Task: estimate the PBEsol result for the W adatom on the Si/W-terminated (110) surface of C11b WSi<sub>2</sub> (without surface reconstruction) (remark: the same calculation in r2SCAN missed its lab check on pure metals' adatoms; its lowest form is W on Si's site plus Si adatom; this ideal face wouldn't be stable in equilibrium).
Answer: migration barrier along [-110] 2.19 eV, E<sub>m</sub> along [-110] (from the lowest metastable state on the path) 0.34 eV, migration barrier across [-110] 2.16 eV and E<sub>m</sub> across [-110] (from the lowest metastable state on the path) 0.32 eV

Task: estimate the RPBE result for diffusion of the interstitial B in bulk CsCl-type RhAl (remark: not checked against measurements).
Answer: migration activation energy 0.59 eV

Task: estimate the PBEsol on r2SCAN geometries result for vacancy-mediated Rh diffusion in Ni<sub>3</sub>Si (Pm-3m, No. 221) (substitutional on the Ni site, paired with V_Ni) (remark: not checked against measurements; an upper bound; activation energies built on it missed their lab check).
Answer: E<sub>m</sub> (3D) 1.20 eV and highest transition-state energy among the impurity hops, referenced to the ground-state impurity–vacancy complex 1.09 eV

Q: What does r²SCAN give for vacancy-mediated Mg diffusion on the Ag sublattice in Ag (path: the lowest for long-range travel)?
A: The migration barrier E<sub>m</sub> is 0.59 eV.

Q: What does r²SCAN give for vacancy-mediated Cd diffusion in Rh (Fm-3m, No. 225) (substitutional on the Rh site, paired with V_Rh) (remark: not checked against measurements)?
A: The E<sub>m</sub> (3D) is 1.85 eV, the highest transition-state energy among the impurity hops, referenced to the ground-state impurity–vacancy complex is 0.85 eV and the solute–vacancy binding energy (positive = attractive) is 0.24 eV.

Q: What does PBEsol give for Au diffusing interstitially in cubic O<sub>3</sub>Y<sub>2</sub> (path: the lowest for long-range travel, charge +1) (remark: not checked against measurements)?
A: The migration barrier E<sub>m</sub> is 0.65 eV, the pressure derivative of the migration barrier, dE_m/dP is -1.2 Å3, the lowest slope of migration energy vs. tensile biaxial strain in the (001) plane among hop orientations is -17 meV/%, the dE_m/dε for in-plane biaxial strain, (001) plane (ε > 0 in tension, max. over orientations) is 39 meV/%, the min. dE_m/dε over orientations (uniaxial stress ∥ [110], tensile ε > 0) is -23 meV/% and the largest (most positive) strain coefficient of the migration energy among orientations, under uniaxial tension along [110] is 35 meV/%.

Q: What does PBEsol on r2SCAN geometries give for vacancy-mediated Hf diffusion in IrSi (Pnma, No. 62) (Ir-site species + V_Ir pair, cell setting with b < a < c) (remark: not checked against measurements; activation energies built on it missed their lab check)?
A: The migration energy along [010] is 3.05 eV, the E<sub>m</sub> (3D), upper bound is 3.55 eV and the highest transition-state energy among the impurity hops, referenced to the ground-state impurity–vacancy complex is 2.97 eV.

Q: What does r²SCAN give for Ta diffusing interstitially in B<sub>2</sub>Ti (P6/mmm, No. 191) (remark: not checked against measurements)?
A: The migration energy in the (001) plane is 3.68 eV and the E<sub>m</sub> (3D), upper bound is 4.40 eV.

Q: What does PBEsol give for diffusion of the interstitial F along the (211) twin boundary in C11b MoSi2 (remark: not checked against measurements; some host atoms leave their sites in the lowest form)?
A: The migration barrier along [1-20] is 1.07 eV, the migration barrier along [21-5] is 1.07 eV, the lowest activation energy for migration along the boundary minus that in the bulk is 0.84 eV and the migration barrier in the easiest direction minus the bulk's, plus the segregation energy is -2.13 eV.

Q: What does RPBE+D4 give for diffusion of the interstitial N along the coincidence interface of C54 TiSi2(001) with two sheets of graphene (matched at 1:4 surface cells, rotated by 0.1°, graphene strained by -2.8% and -3.4%, with a the shortest axis and c the longest) (remark: the same calculation in r2SCAN missed its lab check; an idealized interface)?
A: The migration barrier along [110] is 1.61 eV, the migration barrier in the plane, perpendicular to [110] is 1.61 eV, the lowest activation energy for migration along the boundary minus that in the bulk is 0.71 eV and the migration barrier in the easiest direction minus the bulk's, plus the segregation energy is -1.23 eV.

Q: What does PBEsol give for diffusion of the pair of substitutional Pd and a vacancy on Al sites along the Σ5 (210)[001] symmetric tilt grain boundary in L12 Al3Sc (remark: not checked against measurements)?
A: The migration barrier along [001] is 1.06 eV, the migration barrier along [1-20] is 1.93 eV, the lowest activation energy for migration along the boundary minus that in the bulk is -0.37 eV and the migration barrier in the easiest direction minus the bulk's, plus the segregation energy is -2.07 eV.

Task: estimate the r²SCAN result for vacancy-mediated Au diffusion on the Al sublattice in Al (path: the lowest for long-range travel).
Answer: migration barrier E<sub>m</sub> 0.70 eV